Calculated properties

Formula  Space group  Theory  Formation energy [eV per atom]
tetragonal La₂AuSb₄  P4̄m2, no. 115  r2SCAN+rVV10  -0.94
tetragonal TaPt₅Cu₂  I4/mmm, no. 139  r²SCAN  -0.48
tetragonal LaYF₆  P4₂/m, no. 84  r²SCAN  -4.41
tetragonal Sc₄Mg  I4/m, no. 87  r²SCAN  0.05